First-principles data

Cr3Se4(0 0 1) surface (C2/m, no. 12), 16.8 Å film by GGA-PBEsol -> surface energy 1.23 J/m2
WNbO4(0 1 0) surface (Cmmm, no. 65), 7.0 Å film by GGA-PBEsol -> surface energy 1.14 J/m2